| Formula | Space group | Theory | Remark | Result | lab value |
|---|---|---|---|---|---|
| Ge3Si3N8 | R3, #146 | GGA-PBEsol | - | ⟨ε∞⟩ 5.175 | - |
| Al4AsP3 | P-43m, #215 | GGA-PBE | - | ⟨ε∞⟩ 8.456; directionally averaged long-wavelength refractive index 2.908; refractive index difference ne − no 0.000 | - |
| CsRbZrF6 | P3m1, #156 | GGA-PBEsol | - | ⟨ε∞⟩ 2.303; directionally averaged long-wavelength refractive index 1.518; refractive index difference ne − no -0.022 | - |
| SiGe2N4 | I-42d, #122 | GGA-PBE | - | ⟨ε∞⟩ 5.410; directionally averaged long-wavelength refractive index 2.326; refractive index difference ne − no -0.011 | - |
| Li4BrCl3 | Pm-3m, #221 | GGA-PBEsol | - | ⟨ε∞⟩ 3.195; directionally averaged long-wavelength refractive index 1.787; refractive index difference ne − no 0.000 | - |
| InAlSTe | C2, #5 | GGA-PBE | doubtful | ⟨ε∞⟩ 11.11; directionally averaged long-wavelength refractive index 3.333 | - |
| Ba2ScTaO6 | Amm2, #38 | GGA-PBE | - | ⟨ε∞⟩ 4.905 | - |
| AuReO4 | I41/a, #88 | GGA-PBEsol | doubtful | ⟨ε∞⟩ 7.805; directionally averaged long-wavelength refractive index 2.794 | - |
| ScAlN2 | R-3m | GGA-PBEsol | - | ⟨ε∞⟩ 8.056 | - |
| AuCl | I41/amd, #141 | r²SCAN | - | ⟨ε∞⟩ 4.780; directionally averaged long-wavelength refractive index 2.186 | - |
| fluorite-type MgF2 | - | GGA-PBEsol | - | ⟨ε∞⟩ 2.167; directionally averaged long-wavelength refractive index 1.472; refractive index difference ne − no 0.000 | MgF2 (P42/mnm): refractive index = 1.38 (at 500 nm), size of the birefringence = 0.012 (single crystal, green light, optically positive); MgF2 (rutile, P42/mnm): electronic permittivity = 1.9 |
| La2ScAlO6 | R-3, #148 | GGA-PBEsol | - | ⟨ε∞⟩ 4.974 | - |